## ilmenite-type magnesium metastannate (R-3), at 2.5 GPa
r2SCAN results
theoretical VBM–CBM gap: 3.60 eV
experimental value: MgSnO3 (phase not stated): optical gap = 3.38 eV (film, direct allowed, spray-deposited from 1:1 Mg:Sn solution, annealed at 500 C, Tauc plot)

## GeSi2N4 (R3m)
HSE06@PBE results
theoretical VBM–CBM gap: 3.88 eV